Computed values

With PBE+U, we obtain for Cs2AgCr3F12 (#166) a maximum site-projected spin moment of 2.900 Bohr magnetons.

Calculations on In2GaAlN4 (#6) (+1% biaxial strain in the (010) plane) with DFT (PBE) yield a strain-induced change in total energy of 2.469 meV atom⁻¹ and a ⟨σ∥⟩ (tension positive) of 2.963 GPa.

With r2SCAN meta-GGA, we obtain for ThAu2Al2 (#129) (+0.75% biaxial strain in the (110) plane) a density of states N(E) averaged over approximately EF ± 0.2 eV of 0.363 states/eV per atom, a strain-induced change in total energy of 1.376 meV atom⁻¹ and a ⟨σ∥⟩ (tension positive) of 1.477 GPa.

Calculations on Ta (#229) with DFT (PBEsol) yield a K0 of 206 GPa. In the lab, it shows a bulk modulus of 200 GPa (bcc).